Compound, Symmetry, Case, Method, Remark, a_iso(²⁷Al) [MHz], ²⁷Al anisotropic hyperfine constant b (A∥ = a + 2b) [MHz]
wurtzite AlN, P63mc, "Y on Al's site next to a vacancy of N, charge -1, spin 1, about Cs symmetry, nucleus: Al with 3 N at 1.90 to 1.95 Å, 2.91 Å from the atom with the most spin, mean of 2 alike", r2SCAN on HSE06 geometries, the ground state is unsure; the isotropic part lacks core polarization, 152, 9.23